Calculations on CaLa2Rh9 (R-3m) with r²SCAN yield an EFG Vzz (Ca) of 2.98 ×10²¹ V/m², a Ca quadrupolar asymmetry parameter ηQ of 0.00, a Ca quadrupolar coupling magnitude of 2.94 MHz, a Ca NQR frequency ν_NQR (highest line) of 0.631 MHz, an EFG Vzz (La) of 0.56 ×10²¹ V/m² and a La quadrupolar asymmetry parameter ηQ of 0.00.
With r2SCAN+rVV10, we obtain for SrHfBi3 (Pbcm) a Sr-4d N(EF) per eV per Sr atom of 0.33, a Hf-5d N(EF) per eV per Hf atom of 0.81, a Bi-6s N(EF) per eV per Bi atom of 0.027 and a Bi-6p N(EF) per eV per Bi atom of 0.41.
With r²SCAN, we obtain for Ni₄Au (#87) a D(EF) with spin-orbit interaction of 1.31 per eV per atom.
With r²SCAN, we obtain for La₂CuGe₃ (#187) a color coordinate L* of 78, a redness (a*) of 3, a CIE b* of 4 and a C* value in CIELAB color space of 5.
With r2SCAN shifted to the HSE06 gap, we obtain for RaPtH₆ (#166) a n(0) of 2.01, a clamped-ion dielectric permittivity ε(∞) of 4.06, an index of refraction at 589 nm of 2.08, a Δn(λ → ∞) of 0.000, a double refraction for 589 nm light of 0.000 and a constringence of 22.
With r2SCAN+rVV10, we obtain for LaBi₂Cu₂O₄S₂ (#139) a reflectivity at 450 nm of 23 %, a reflectivity at 550 nm of 21 %, a reflectivity at 633 nm of 24 % and a reflectivity at 650 nm of 24 %.
With r2SCAN+rVV10, we obtain for Np2Br3Cl3 (P-6) a formation energy relative to the convex hull of 0.0 meV/atom, a cohesive energy Ec of 4.52 eV atom⁻¹ and a crystallographic density Dx of 6.24 g/cm^3.
Calculations on CoNiB (Fdd2) with r²SCAN yield a mean Bader effective charge QB of Co of 0.10 e, a mean Bader effective charge QB of Ni of 0.14 e and a mean Bader effective charge QB of B of -0.24 e.
Calculations on Nb2Te3 (P21/m) with HSE yield a computed band gap in the presence of spin-orbit coupling of 0.00 eV.
Calculations on cubic cobalt diselenide (#205) with r²SCAN yield a μ_Co of 1.11 Bohr magnetons and a μ_Se of -0.04 Bohr magnetons.
Calculations on ScCr₂GeS₆ (#146) with r²SCAN yield a μ_Ge of -0.10 Bohr magnetons.
Calculations on Cs₃ScNp₂Se₆ (#12) with r2SCAN+rVV10 yield a magnitude of the Np spin magnetic moment with spin-orbit coupling of 3.57 Bohr magnetons and a total spin moment (SOC included) of 7.75 μB per formula unit.